1. RhF₆ on MnP-type RhSi(011) (axes b < a < c), Si termination, precovered with 12.6 Si per nm², 1.58 nm² cell: rev-vdW-DF2 (remark: the surface itself rearranges; the layer rearranges into a higher form than its reference, and a lower one may exist; an adsorbed state may be short-lived; it may split as it lands; the search may have missed a lower arrangement of the layer) minimum bond length from adsorbed-species fluorine to surface silicon 1.68 Å, longest Rh–F bond in the adsorbed species 2.26 Å